Calculated properties

Compound; Space group; Theory; Result; observed
Ti2CuLa5O7S5; Pnma, orthorhombic; r2SCAN meta-GGA; "field gradient Vzz (Cu) -0.70 ×10²¹ V/m²; field gradient's asymmetry (Cu) 0.14; quadrupole coupling size (Cu) 3.72 MHz; highest NQR line (Cu) 1.87 MHz"; -
FeCr3; Cmmm, orthorhombic; r2SCAN meta-GGA; largest spin moment within a sphere 2.86 μB; -
V2CoRh3; Cmmm; r2SCAN meta-GGA; "magnetisation 0.033 T; spin polarisation at Fermi level 47 %"; -
Ga4In3Mg2; P-1, triclinic; r2SCAN meta-GGA; "permittivity at 633 nm (ε1) -33; permittivity at 633 nm (ε2) 31"; -
RhCdIO6; P-31c, trigonal; r2SCAN shifted to the HSE06 gap; "refractive index at 589 nm (across c) 2.48; refractive index at 589 nm (along c) 2.11"; -
Ta3Ir4Ga; Pmmm; r2SCAN meta-GGA; "interband ε2 (3 eV) 22; interband ε2 (5 eV) 13"; -
Ru3Gd2Ge5; Ibam, orthorhombic; r2SCAN meta-GGA; states at the Fermi level 0.14 per eV per atom; -
Cu3Pd12Ti; P4/mmm, tetragonal; r2SCAN meta-GGA; "width of hyperbolic range 0.00 eV; mean interband ε2 from 800 to 2500 nm 65"; -
Mg4Pt3Zn; I4/mmm; r2SCAN meta-GGA; "interband ε2 (3 eV) 7.7; interband ε2 (5 eV) 4.4"; -
Ba2PdSi3; Fmmm; r2SCAN meta-GGA; resistivity times mean free path along worst axis 63.1 ×10⁻¹⁶ Ω m²; -
Ca5VN5; Pbcm; HSE06 hybrid DFT; theoretical band gap 2.79 eV; -
LaYMg6; R-3m; r2SCAN meta-GGA; energy of formation -0.12 eV/atom; -
SrYS2; P4/mmm; r2SCAN meta-GGA; "daylight through a 10 nm film 90 %; width of hyperbolic range 0.00 eV; mean interband ε2 from 800 to 2500 nm 0.25"; -
TbCuGe; P63mc; r2SCAN meta-GGA; volume 19.1 Å³/atom; -
RbPb2NpBr8; P2/m; r2SCAN+rVV10; "effective density of valence states at 300 K 7.8e+20 per cm³; distance to the next valence band of its spin 0.04 eV; distance to the valence top of the other spin 1.40 eV"; -
In6ScY5; Immm, orthorhombic; r2SCAN meta-GGA; "states at the Fermi level per eV per atom of its element (Y 4d) 0.69; states at the Fermi level per eV per atom of its element (Sc 3d) 0.83; states at the Fermi level per eV per atom of its element (In 5s) 0.055; states at the Fermi level per eV per atom of its element (In 5p) 0.19"; -
In4ScCl7; C2/m, monoclinic; r2SCAN+rVV10; "mean Bader basin volume (Sc) 9.6 Å³; mean Bader basin volume (In) 29.6 Å³; mean Bader basin volume (Cl) 30.6 Å³"; -
IrCoTiZr; F-43m, cubic; r2SCAN meta-GGA; "permittivity at 633 nm (ε1) 11; permittivity at 633 nm (ε2) 14"; -
Ag2NCl3; C2/m, monoclinic; r2SCAN+rVV10; "energy above hull 36 meV/atom; cohesive energy 3.02 eV/atom; density 4.11 g/cm³"; -
GaFe3C; R-3m, rhombohedral; r2SCAN meta-GGA; "field gradient Vzz (C) -0.05 ×10²¹ V/m²; field gradient's asymmetry (C) 0.00"; -
RhMn; Pm-3m, cubic; r2SCAN meta-GGA; largest spin moment within a sphere 3.90 μB; RhMn (tetragonal CuAu (L1_0) type, P4/mmm): ordered moment 2.3 μB (for Mn, 77 K, neutron diffraction)
triple perovskite Nb2NiBa3O9; -; r2SCAN+U; Curie Weiss temperature -10 K; -
Ti2Ge3; Cmce, orthorhombic; r2SCAN meta-GGA; "plasma frequency 2.43 eV; rms Fermi velocity 2.97 ×10⁵ m/s; resistivity times mean free path 27.1 ×10⁻¹⁶ Ω m²; lowest plasma frequency 1.62 eV; highest plasma frequency 2.98 eV; resistivity times mean free path along best axis 18.4 ×10⁻¹⁶ Ω m²"; -
RbNiC2N2Br; I4/mmm, tetragonal; r2SCAN meta-GGA; "nearest neighbours (C–N) 1.16 Å; nearest neighbours (Ni–C) 1.83 Å; nearest neighbours (Ni–N) 2.01 Å; nearest neighbours (Ni–Br) 2.63 Å; nearest neighbours (Rb–Br) 3.54 Å"; -